compound & system & method & remark & result \\
\hline
dissociation of gaseous Ga(CF3) into Ga and CF3 & - & r2SCAN-D4//ωB97X-D3(BJ) & not checked against measurements & energy required to break the bond at T = 0 K 2.58 eV \\
gas-phase reaction [GaH2(OiPr)]2 → 2 GaH2(OiPr) & - & ωB97M(2)//PBE0-D3(BJ) & not checked against measurements & dissociation enthalpy at 298 K 194.3 kJ/mol \\
gallium nitride (GaN) & P_Ga, in its lowest form at each charge & DFT-HSE06 & not checked against measurements & formation energy relative to the unstrained crystal at -1.5% hydrostatic volume strain, charge +2, Fermi energy at the valence band edge -100 meV; formation energy relative to the unstrained crystal at +1.5% hydrostatic volume strain, charge +2, Fermi energy at the valence band edge 96 meV; ΔE_form (-2% biaxial strain, (001) plane, q = +2, EF at VBM) -84 meV; ΔE_form (+2% biaxial strain, (001) plane, q = +2, EF at VBM) 340 meV; change in defect formation energy at -1% strain under uniaxial stress along [100], charge state +2, Fermi level at the VBM 61 meV; change in defect formation energy at +1% strain under uniaxial stress along [100], charge state +2, Fermi level at the VBM 85 meV \\
gas-phase dissociative electron attachment e⁻ + MnMe2 → MnMe⁻ + CH3 & - & CCSD(T)//ωB97X-D3(BJ) & not checked against measurements & Eth (thermochemical, 0 K) 1.87 eV \\
wurtzite AlN co-doped with Ca (16.7% of cation sites) and Si (16.7% of cation sites) & (0001) film at -3% biaxial strain, one quasi-random Al32Ca8Si8N48 cell & r2SCAN+rVV10 & not checked against measurements & lattice constant a 3.085 Å; lattice constant c 5.179 Å \\
the reaction IrCl(CO)* → IrCl* + CO* on Ir(111) & - & r2SCAN+rVV10//rev-vdW-DF2 & this method puts whole depositions too far uphill & energy of reaction with all species adsorbed separately -0.27 eV \\
gas-phase dissociation SbH2(OEt)⁺ → SbH2 + OEt⁺ (rearranged) & - & ωB97M-V//ωB97X-D3(BJ) & not checked against measurements & energy change on dissociation at 0 K 0.04 eV \\
In-Ga-Zn oxide (amorphous, 4:2:3 metal atomic ratio) & O atom (bonded to 3 In and 1 Ga; 3.95 Å from the defect) at interstitial H (charge -1; as a hydroxyl; nearest metals Zn at 2.6 Å, In at 2.6 Å, In at 2.7 Å, Ga at 2.8 Å and Ga at 3.1 Å) & DFT-r2SCAN & such values missed their lab check; a learned potential made the glass; it may ionize in a larger cell; metals trap two of the electrons, and in HSE06 such forms are almost never as stable as charge +1 & C_Q (e²qQ/h) of ¹⁷O 3.09 MHz; EFG asymmetry parameter η 0.86 \\